Simulation summary

At the HSEsol level, a neutral B interstitial in W2MnB2 (space group P4/mbm) (30-atom cell) (remark: not the ground state) shows a density of states within about 0.4 eV of the Fermi level of 0.263 states/eV per atom, a spin polarisation near the Fermi level of 7.66 %, a net spin moment of the cell of 17.43 μB and a largest spin moment on one atom of 3.220 μB. At the HISS level, Zr4C3O (space group Cmmm) shows a density of states within about 0.4 eV of the Fermi level of 0.195 states/eV per atom. According to r2SCAN, the neutral Nb vacancy (VNb) (site 3 of 3) in ZrNb5N6 (zirconium niobium nitride) (space group P-6m2, #187) (48-atom supercell) has a density of states within about 0.4 eV of the Fermi level of 0.278 states/eV per atom. At the BEEF-vdW level, the neutral vanadium vacancy (Vac_V) in Ta4VN5 (tantalum vanadium nitride) (space group P-6m2, #187) (40-atom supercell) shows a density of states within about 0.4 eV of the Fermi level of 0.260 states/eV per atom, a spin polarisation near the Fermi level of 25.67 %, a net spin moment of the cell of 1.592 μB and a largest spin moment on one atom of 0.540 μB. According to N12, the Sc-Mn-Cu compound Sc4MnCu3 (space group Pmmm, #47) has a density of states within about 0.4 eV of the Fermi level of 1.175 states/eV per atom, a spin polarisation near the Fermi level of -28.73 % and a largest spin moment on one atom of 2.583 μB. At the HSE06 level, W-site Zr (ZrW) (11-fold site) in W-Al compound WAl4 (space group Cm, #8) (1 of 9 replaced) shows a density of states within about 0.4 eV of the Fermi level of 0.204 states/eV per atom. At the r2SCAN level, the neutral Ta vacancy (VTa) in Ta-Rh compound TaRh2 (space group P63/mmc, #194) (36-atom supercell) shows a density of states within about 0.4 eV of the Fermi level of 0.550 states/eV per atom. At the HSE06 level, the Ca-Ir-Ga compound CaIrGa4 (space group Pmma, #51) shows a density of states within about 0.4 eV of the Fermi level of 0.200 states/eV per atom. According to rev-vdW-DF2, the Ti-Cr compound TiCr2 (space group Fd-3m, #227) has a density of states within about 0.4 eV of the Fermi level of 0.673 states/eV per atom. At the BLYP level, Ca2Ni3P4 (calcium nickel phosphide) (space group P-4m2, #115) shows a density of states within about 0.4 eV of the Fermi level of 0.499 states/eV per atom. At the vdW-DF-C09 level, Zn-site Al (AlZn) in Y-Rh-Zn compound Y6RhZn (space group C2/m, #12) (1 of 4 replaced) shows a density of states within about 0.4 eV of the Fermi level of 1.280 states/eV per atom. According to HSE06, Si substituting for Al (site 3 of 3) in Ca2Pd3Al4Ge (space group P-4m2) (25% Si) has a density of states within about 0.4 eV of the Fermi level of 0.367 states/eV per atom. According to HSE06, Hf-site Nb (NbHf) (site 2 of 2) in Hf4GaSnN2 (hafnium gallium tin nitride) (space group P-6m2, #187) (1 of 16 replaced) has a density of states within about 0.4 eV of the Fermi level of 0.305 states/eV per atom. According to PBEsol, Ti3MoC3 (space group Cmcm) has a density of states within about 0.4 eV of the Fermi level of 0.390 states/eV per atom, a shear modulus (Hill average) of 151.4 GPa, a Young's modulus (Hill average) of 377.6 GPa, a Poisson's ratio (Hill average) of 0.247, a longitudinal speed of sound in a polycrystal of 8.711 km/s and a transverse speed of sound in a polycrystal of 5.048 km/s. At the PBEsol level, Rh-site Ru (Ru_Rh) in V-W-Rh compound V2WRh (space group P4/mmm, #123) (1 of 8 replaced) shows a density of states within about 0.4 eV of the Fermi level of 1.023 states/eV per atom. According to r2SCAN, P-site S (SP) in Nb4InC2P (space group P-6m2, #187) (1 of 4 replaced) has a density of states within about 0.4 eV of the Fermi level of 0.406 states/eV per atom. According to HSE06, neutral Te on the S site (TeS) in La2ScTe2S2 (space group I4/mmm, #139) (35-atom supercell) has a density of states within about 0.4 eV of the Fermi level of 0.436 states/eV per atom. According to OFR2, Ti-site vanadium (site 1 of 3) in Ti5Mo2C7 (titanium molybdenum carbide) (space group R-3m, #166) (V doping level: 20%) has a density of states within about 0.4 eV of the Fermi level of 0.334 states/eV per atom. At the HSE06 level, C-site Ge (GeC) (site 5 of 8) in TaSiC2 (space group Cm, #8) (1 of 24 replaced) shows a density of states within about 0.4 eV of the Fermi level of 0.275 states/eV per atom. According to vdW-DF3-opt1, the neutral O vacancy (VO) (site 3 of 3) in Sc5NO5 (space group C2/m, #12) (33-atom supercell) has a density of states within about 0.4 eV of the Fermi level of 0.267 states/eV per atom. According to HSE06, Zr-site Ti (TiZr) (14-fold site) in Zr-Mo-Rh compound Zr3MoRh2 (space group P4/mmm, #123) (1 of 12 replaced) has a density of states within about 0.4 eV of the Fermi level of 0.478 states/eV per atom. According to HSEsol, the Fe-Co compound Fe5Co (space group P-3m1, #164) (remark: doubtful: the cells may be in different spin or electronic states, so their differences needn't come from the stated change) has a density of states within about 0.4 eV of the Fermi level of 0.870 states/eV per atom. At the PBEsol level, the Ru-Rh-Al compound Ru3RhAl4 (space group Fmmm, #69) (remark: doubtful) shows a density of states within about 0.4 eV of the Fermi level of 0.589 states/eV per atom. At the SOGGA11 level, Co-site Cu (CuCo) in Ta-Co compound TaCo3 (space group P63/mmc, #194) (1 of 18 replaced) (remark: doubtful: the average over energy may be far from the value at the Fermi level itself, and can even change the other way) shows a density of states within about 0.4 eV of the Fermi level of 1.052 states/eV per atom. At the LDA level, the Sr-Zn-Ga compound SrZnGa3 (space group Fmm2, #42) shows a density of states within about 0.4 eV of the Fermi level of 0.328 states/eV per atom. At the r2SCAN+SOC level, neutral Sn on the Pt site (SnPt) (site 4 of 4) in Pt-Zn-Sn compound Pt9ZnSn2 (space group P4/mmm, #123) (24-atom supercell) shows a density of states within about 0.4 eV of the Fermi level of 0.296 states/eV per atom. According to PBEsol, Ba2Ga3Al4Ge (barium gallium aluminum germanide) (space group P-4m2, #115) (remark: doubtful) has a density of states within about 0.4 eV of the Fermi level of 0.237 states/eV per atom. According to r2SCAN, neutral Hf on the Sb site (HfSb) in ordered Hf0.5Zr0.5Sb0.5As0.5 (space group P-3m1, #164) (32-atom supercell) has a density of states within about 0.4 eV of the Fermi level of 0.484 states/eV per atom. At the r2SCAN+D3(BJ)-ATM level, TiPtSi2 (titanium platinum silicide) (space group Pmn21, #31) shows a density of states within about 0.4 eV of the Fermi level of 0.430 states/eV per atom. At the WC level, V5S4 (space group I4/m) shows a density of states within about 0.4 eV of the Fermi level of 0.651 states/eV per atom. According to PBEsol, a neutral Ti vacancy (site 2 of 2) in WTi3O8 (space group C2/m) (36-atom cell) has a density of states within about 0.4 eV of the Fermi level of 0.361 states/eV per atom, a net spin moment of the cell of 0.000 μB and a largest spin moment on one atom of 0.000 μB. According to HSE06, Pd-site Au (AuPd) (site 3 of 4) in keithconnite (Pd20Te7) (1 of 20 replaced) has a density of states within about 0.4 eV of the Fermi level of 0.332 states/eV per atom.